Simulation summary

Task: estimate the MS1 result for Li2AlGaTe2Se2 in P1 (remark: doubtful).
Answer: effective mass of electrons 0.36 m₀